{"compound": "Mo(321) with adsorbed SiH2Cl", "method": "rev-vdW-DF2", "remark": "this method missed its lab check; some starts fell apart, so it may be short-lived", "formation energy relative to SiH4(g), HCl(g) and H2(g) [eV]": -3.46}
{"compound": "CHC on Ir(111) with 7.8 preadsorbed O atoms per nm²", "system": "1.03 nm² cell", "method": "optB88-vdW//rev-vdW-DF2", "remark": "the same calculation in rev-vdW-DF2 missed its lab check on clean surfaces", "formation energy (reference species: CH4(g), H2(g)) [eV]": 3.90, "adsorption energy penalty vs. the clean surface (positive = weaker binding) [eV]": 1.28}
{"compound": "Sc(CH3C(O)CHC(CH2)O)(acac)2 adsorbed on Sc/Si-terminated ScSi(010) (axes c < a < b)", "system": "acac: acetylacetonate", "method": "RPBE//rev-vdW-DF2", "remark": "the same calculation in rev-vdW-DF2 missed its lab check; the program warned about an electronic state", "energy of formation from Sc(s), CH4(g), H2O(g) and H2(g) [eV]": 10.87}
{"compound": "Ru(10-11) with adsorbed CHCCH", "method": "r2SCAN+rVV10//rev-vdW-DF2", "remark": "the same calculation in rev-vdW-DF2 missed its lab check", "formation energy (reference species: CH4(g), H2(g)) [eV]": 2.46}
{"compound": "a vacancy of Ta in amorphous Ni50Ta50", "system": "mean over sites", "method": "PBEsol on r2SCAN geometries", "remark": "not checked against measurements; a learned potential made the glass; only 2 sites gave a value; sites were chosen for an easy hop of the host's atom", "E_f (vs. bulk Ta) [eV]": 2.35}
{"compound": "Rh(211) with adsorbed SiH2Cl", "method": "optB88-vdW//rev-vdW-DF2", "remark": "the same calculation in rev-vdW-DF2 missed its lab check; a bond is so stretched that an adsorbate may be little more than its pieces; some starts fell apart, so it may be short-lived", "formation energy relative to SiH4(g), HCl(g) and H2(g) [eV]": -2.98}
{"compound": "oxygen interstitial (O_i) in low-density amorphous InGaZnO4, density 4.75 g/cc", "system": "at a site where it rests at charge 0 as a peroxide ion, with O bonded to Zn at 1.92 Å, In at 2.20 Å, and O bonded to In at 2.14 Å, In at 2.31 Å, Fermi level at the conduction band minimum, against ½O2", "method": "DD-PBE0", "remark": "a learned potential made the glass; not checked against measurements, and a related check on crystals missed; a single hole may be bound too weakly; one site in one model; includes a lasting rearrangement of the glass", "defect formation energy E^f[X^q] for q = -1 [eV]": -0.18}
{"compound": "Al/Co-terminated CoAl(110) with adsorbed B2", "method": "r2SCAN+rVV10//rev-vdW-DF2", "remark": "the same calculation in rev-vdW-DF2 missed its lab check; the surface itself rearranges; the slab's lower magnetic state isn't used", "formation energy (reference species: BH3(g), H2(g)) [eV]": -1.03}
{"compound": "F interstitial in amorphous In-Ga-Zn-O (In:Ga:Zn = 3:1:1)", "system": "at a site where it rests at charge -1 as a fluoride ion, with F bonded to In at 2.23 Å, In at 2.24 Å, Fermi level at the conduction band minimum, against ½F2", "method": "HISS", "remark": "a learned potential made the glass; not checked against measurements; one site in one model", "defect formation energy E^f[X^q] for q = -1 [eV]": -3.21}
{"compound": "Mo(C6H6) adsorbed on the Si-terminated (10-11) surface of hexagonal MoSi2", "method": "optB88-vdW//rev-vdW-DF2", "remark": "the same calculation in rev-vdW-DF2 missed its lab check", "formation energy w.r.t. Mo(s) + CH4(g) + H2(g) [eV]": 4.99}
{"compound": "Co/Si-terminated CoSi(100) with adsorbed CH3C(CH3)NC(CH3)N", "method": "RPBE//rev-vdW-DF2", "remark": "the same calculation in rev-vdW-DF2 missed its lab check", "formation energy relative to CH4(g), NH3(g) and H2(g) [eV]": 6.37}